Hg2O4S [P2/c] by r²SCAN+rVV10 -> stiffness matrix element C44 29.2 GPa, stiffness matrix element C55 15.2 GPa, stiffness matrix element C66 10.5 GPa, stiffness matrix element C15 -16.5 GPa, stiffness matrix element C25 -1.3 GPa, stiffness matrix element C35 -1.7 GPa
Pt4Rh2W [C2/m] by r²SCAN -> stiffness matrix element C46 4.8 GPa